| compound | symmetry | functional | remark | top zone-centre optical mode [cm-1] |
|---|---|---|---|---|
| Al1 Fe2 | #164 | MEAM (force field) | without LO-TO splitting | 367 |
| Ca1 Hg1 I2 | #166 | DFT (PBEsol) | doubtful: it relaxed to a cell whose proportions differ from the given one's by over 8%; without LO-TO splitting | 214 |
| Tl2MnSnCl6 | R-3 | DFT (PBEsol) | not the ground state; without LO-TO splitting | 257 |
| Bi1 P1 Sr2 Zn1 | #11 | DFT (PBEsol) | without LO-TO splitting | 363 |
| ordered Cs0.6Rb0.4I | #12 | PET-MAD-S 1.6 (machine-learned potential) | without LO-TO splitting | 75 |
| Rb4IrO4 | C2/m | MACE-MPA-0+D3(BJ) (machine-learned potential) | without LO-TO splitting | 641 |
| YFe4Sn6 | I-42m | MACE-MPA-0 (machine-learned potential) | without LO-TO splitting | 229 |
| Au1 Mg6 Zn1 | #139 | MACE-MPA-0 (machine-learned potential) | without LO-TO splitting | 223 |
| F6 Mg2 Pb1 | #162 | DFT (PBEsol) | without LO-TO splitting | 454 |
| In4 Ti5 | #139 | DFT (PBEsol) | without LO-TO splitting | 271 |
| Co7 Ti5 | #164 | DFT (PBEsol) | without LO-TO splitting | 378 |
| HfPd6Zn5 | Cmmm | DFT (PBEsol) | without LO-TO splitting | 202 |
| Co2 Ni1 Pd3 | #156 | PET-OMat-S (machine-learned potential) | without LO-TO splitting | 287 |
| Cl6 Cs2 Mn1 Tl1 | #225 | PET-OMat-S (machine-learned potential) | without LO-TO splitting | 230 |
| Ag2 Al3 Cu7 | #44 | DFT (PBEsol) | without LO-TO splitting | 303 |
| In1 S2 Te1 | #166 | SevenNet-l3i5 (machine-learned potential) | without LO-TO splitting | 374 |
| MnPt3O8 | R-3m | DFT-LDA | not the ground state; without LO-TO splitting | 618 |
| MgPb2S2Se | P3m1 | DFT (PBEsol) | without LO-TO splitting | 269 |
| CoNi4 | C2/m | MACE-MPA-0 (machine-learned potential) | without LO-TO splitting | 262 |
| ordered Ga0.2Al0.8P0.4As0.6 | #160 | PET-OMAD-S (machine-learned potential) | without LO-TO splitting | 437 |
| Al1 In1 Se3 | #160 | r²SCAN+D3(BJ) | without LO-TO splitting | 428 |
| Nb8Pd | Fmmm | DFT (PBEsol) | without LO-TO splitting | 215 |
| Nb7Ru | I4/mmm | DFT (PBEsol) | without LO-TO splitting | 247 |
| CoPt2Cu | I4/mmm | DFT (PBEsol) | without LO-TO splitting | 237 |